{"compound": "F₆NiRu", "space_group": "P312, trigonal", "method": "r²SCAN", "lattice constant a [Å]": 4.816, "lattice constant c [Å]": 4.605, "density [g/cm³]": 4.914, "mean distance to the nearest neighbour [Å]": 1.942}
{"compound": "Ga₇NP₆", "space_group": "R3m, rhombohedral", "method": "r²SCAN", "lattice constant a [Å]": 3.774, "lattice constant c [Å]": 64.55, "density [g/cm³]": 4.303, "mean distance to the nearest neighbour [Å]": 2.270}